Task: estimate the LAK on r2SCAN geometries result for an In atom (bonded to 6 O; 3.66 Å from the defect) at an O vacancy holding one H (charge -1; as H on metal; the missing O was bonded to 2 Ga and 1 Zn; nearest metals Ga at 1.9 Å, Zn at 2.1 Å, Ga at 2.7 Å, Ga at 3.1 Å and Zn at 3.4 Å) in a-InGaZnO4 (remark: such values missed their lab check, which had only other elements; a learned potential made the glass; it may ionize in a larger cell; metals trap two of the electrons, and in HSE06 such forms are almost never as stable as charge +1; the sign means little, as η is near 1).
Answer: quadrupole coupling C_Q of ¹¹⁵In -163 MHz